Simulation summary

compound & theory & remark & 0 K bond dissociation energy [eV] \\
\hline
IrOF$_3$ + F channel of gas-phase IrOF$_4$ dissociation & B2GP-PLYP-D3(BJ)//ωB97X-D3(BJ) & not checked against measurements & 2.43 \\
gas-phase dissociation Mo(NtBu)2Cl2 → Mo(NtBu)Cl2 + NtBu & ωB97M-V//ωB97X-D3(BJ) & not checked against measurements; the double hybrid and the other functionals disagree & 4.18 \\
gas-phase dissociation MoCpH → MoCp + H & r2SCAN-D4//ωB97X-D3(BJ) & not checked against measurements; a ground state's spin is unsure & 2.98 \\
gas-phase dissociation GeH3(NEt2) → GeH2(NEt2) + H & ωB97M-V//ωB97X-D3(BJ) & not checked against measurements & 3.33 \\